When rock salt AlN with Sr on 8.33% of the cation sites and Ge on 8.33% of the cation sites (stress-free, one quasi-random Al40Sr4Ge4N48 cell) is calculated with DFT-PBEsol (remark: not checked against measurements), the a-axis lattice constant is 4.183 angstrom. When Be-substituted rocksalt SrO (4 Be_Sr per 16-f.u. cell) (P1, one SQS, σ_ij = 0) is calculated with r²SCAN+rVV10 (remark: not checked against measurements), the average Be bond length is 1.577 angstrom, the shortest Be–X bond (X = any bonded atom) is 1.518 angstrom, the Be-site ECoN is 3, the maximum Be displacement from the ideal position is 1.61 angstrom, the average Sr bond length is 2.520 angstrom and the shortest Sr–X bond (X = any bonded atom) is 2.358 angstrom. We ran DFT-r2SCAN on an O atom (bonded to 1 In, 1 Ga and 1 Zn; 3.23 Å from the defect) at interstitial H (charge +1; as a hydroxyl; nearest metals Ga at 2.4 Å, Ga at 2.8 Å, Ga at 2.8 Å, Zn at 2.8 Å and Ga at 2.9 Å) in amorphous 1:2:1 indium-gallium-zinc oxide (remark: not checked against measurements; a learned potential made the glass; includes a lasting rearrangement of the glass; without the cell's charged background, about 0.2 eV higher per unit of positive charge; with the core hole its sign may differ) and found that its initial-state O 1s core-level binding energy shift relative to the O average in the defect-free film is 0.35 eV and its initial-state oxygen 1s core-electron binding energy minus that of the same atom without the defect is -0.01 eV. When solute Ni atoms in TiSi (space group Pnma, no. 62) (element-rich limits at μ_i = μ_i(pure element) or where a vacancy formation energy reaches zero, other compounds neglected) is calculated with optB86b-vdW on r²SCAN geometries (remark: the same calculation in r2SCAN missed its lab check), the equilibrium activation energy for diffusion by the Ti vacancy mechanism, relative to its most stable site (Ti-rich limit) is 9.02 eV and the Si-rich equilibrium activation enthalpy of diffusion via V_Ti, with its most stable site as the zero of energy is 4.49 eV. When strontium and tantalum co-doped tetragonal-phase Hf0.5Zr0.5O2 (P42/nmc), at 6.25% and 12.5% of cation sites, respectively (unstressed, disorder represented by a single Hf13Zr13Ta4Sr2O64 quasirandom cell) is calculated with r²SCAN+rVV10 (remark: the tetragonal cell is distorted, and is tetragonal only on average), the effective coordination of Ta atoms is 6.1, the average bond length of Ta is 2.014 angstrom, the effective coordination of Hf atoms is 6.6, the average bond length of Hf is 2.130 angstrom, the effective coordination of Zr atoms is 6.9 and the average bond length of Zr is 2.163 angstrom. We ran PBEsol on HSE06 geometries on Ga on Si's site next to Ge on Si's site in α-quartz SiO2 (space group P3221) (charge 0, spin 1/2, about C1 symmetry, nucleus: Ge with 4 O at 1.71 to 1.81 Å, part of the defect, 1.81 Å from the atom with the most spin) (remark: HSE06, which gave the structure, may spread the hole too far) and found that its C_Q(⁷³Ge) is -23.4 MHz and its N↑ − N↓ in the atom's Voronoi cell is -0.007 electrons. We ran ωB97M-V/SMD//B3LYP-D4 with no outer waters on the aqueous conversion of [Zr(C5H7O2)2(H2O)4]²⁺ (square antiprismatic, singlet, ligand bound by 4 carbonyl O) to [Zr(C5H7O2)2(H2O)3]²⁺ (capped trigonal prismatic, singlet, ligand bound by 4 carbonyl O) (balanced by liquid water; ligand, in any protonation state: acetylacetonate) (remark: not checked against measurements) and found that its ΔG°(25 °C) is 12.0 kJ mol⁻¹. When the aqueous cleavage of the Si-O bond of Si(OSiH3)2(CH3)-OSiH3 (a cluster model of a low-k organosilicate) by water (helped by acetic acid) (3 extra explicit H2O, [etchant] = 1 M, associative pathway) is calculated with ωB97M-V/SMD//B3LYP-D4 (remark: this method missed its lab check), the electronic complexation energy (reactant complex minus separated reactants) is -45.6 kJ mol⁻¹, the electronic energy of the first transition state (Si-O bond formation) relative to the separated reactants is 8.0 kJ mol⁻¹, the adduct-intermediate electronic energy measured from the reactants at infinite separation is 7.6 kJ mol⁻¹, the E_el(TS2, Si–O breaking and 2 H transfers) − E_el(separated reactants) is 41.0 kJ mol⁻¹ and the electronic energy of the post-reaction complex with respect to the separated reactants is -31.1 kJ mol⁻¹.